First-principles data

compound, system, method, remark, "core-level W 4f7/2 binding energy (from the Fermi level, calibrated to one measured line) [eV]", core-level W 4f7/2 binding-energy shift (relative to the substrate's own line) [eV], initial-state part of the W 4f7/2 shift (relative to the substrate's own line) [eV], final-state (screening) part of the W 4f7/2 shift (relative to the substrate's own line) [eV]
adsorbate-free W(110), "surface W atom (bonded to 10 W, and to Al of the adsorbate; level with the adsorbate-free surface's top heavy atom) beside intact adsorbed AlCl3, adsorbed at an areal density of 0.88/nm²", r²SCAN ΔSCF on r²SCAN+rVV10 geometries, "its lab check passed, but had no case like this; at best metastable, as a reacted form is lower", 31.01, -0.38, -0.25, -0.13